When WZ GaAs (gap: HSE06, wavelength: 1550, height: 310) is calculated with MPB, on r²SCAN with the gap of HSE06, the smallest distance between the centers of two waveguides for 1550 nm light is 1081 nm.
When chalcopyrite ZnSiAs2 is calculated with MPB, on r²SCAN with the gap of HSE06, the smallest distance between the centers of two waveguides for 1550 nm light is 1076 nm.